DFT results

Ca2 Ga1 O6 Pt1 (R-3) (at 4 GPa) was studied in r2SCAN, where its density of states within about 0.2 eV of the Fermi energy equals 0.508 states/eV per atom.